First-principles data

DFT (r2SCAN) gives Li₂IrSi₃ (P6₃/mmc, #194) a net magnetic moment μ of 0.00 μ_B/atom. DFT (r2SCAN) gives LiMnTe₂ (P3m1, #156) (remark: the magnetic order is undecided) a net magnetic moment μ of 1.03 μ_B/atom. DFT (r2SCAN) predicts that Na2CdS2 (P-3m1) has a net magnetic moment μ of 0.00 μ_B/atom. DFT (r2SCAN) predicts that Ca5MgW2O12 (R3) has a net magnetic moment μ of 0.00 μ_B/atom. r2SCAN+rVV10 gives Cs₂BiBr₅ (Pnma, #62) a net magnetic moment μ of 0.00 μ_B/atom. r2SCAN+rVV10 predicts that KGe₅As₃P₄ (Pmc2₁, #26) has a net magnetic moment μ of 0.00 μ_B/atom. DFT (r2SCAN) gives beta-GaS (P6₃/mmc, #194) a net magnetic moment μ of 0.00 μ_B/atom. hybrid DFT (HSE06) gives SrIn₂O₄ (Fd-3m, #227) a net magnetic moment μ of 0.00 μ_B/atom. DFT (r2SCAN) predicts that LiCaCuSi₂ (I-4m2, #119) has a net magnetic moment μ of 0.00 μ_B/atom. DFT (r2SCAN) gives Tm₂Cd₂Zn₁₅ (R-3m, #166) (remark: 4f moments left out) a net magnetic moment μ of 0.00 μ_B/atom. DFT (r2SCAN) predicts that YNiSi (Pnma, #62) has a net magnetic moment μ of 0.00 μ_B/atom. r2SCAN+U predicts that Li₂MnO₃ (Immm, #71) has a net magnetic moment μ of 0.00 μ_B/atom.